Formula & Symmetry & Case & Method & Remark & Result \\
\hline
Cd4SnSe5 & I4/mmm & +1% uniaxial strain along [110] & HISS & - & computed energy band gap 0.00 eV \\
Ag2 Cd1 Se4 Si1 & I$\bar{4}$2m, no. 121 & - & SevenNet-l3i5+D3(BJ) (machine-learned potential) & - & lowest zone-centre optic mode frequency (negative when imaginary) 19.61 cm⁻¹ \\
Ga6N2P3As & P3m1 & +1% biaxial strain in the (0001) plane & HISS & - & computed energy band gap 0.00 eV \\
Cu1 In1 Te2 & P$\bar{4}$2$_{1}$m, no. 113 & constrained to the ScCuTe$_{2}$ lattice & TM & - & density of electronic states g(E) within roughly 0.4 eV on either side of the Fermi level 0.387 states/eV per atom \\
Al4 As7 In4 N1 & R3m, no. 160 & 1 GPa & r2SCAN & - & volume 23.5 Å³/atom \\
TaTiN2 & P31m & - & r2SCAN & - & phonon resistivity ρ$_{ph}$ perpendicular to c at T = 300 K 78.41 μΩ-cm; c-axis electron-phonon resistivity at 300 K 99.80 μΩ-cm; e-ph coupling constant 0.938; electron MFP at 300 K 2.935 nm \\
Ag1 Au2 Cu1 Sc2 & I4/mmm, no. 139 & - & BEEF-vdW & - & volume 18.4 Å³/atom \\
CuGaSeTe & I212121 & +2.4% biaxial strain in the (100) plane & LDA & without LO-TO splitting & highest phonon wavenumber at q = 0 (without LO–TO splitting) 222 cm⁻¹ \\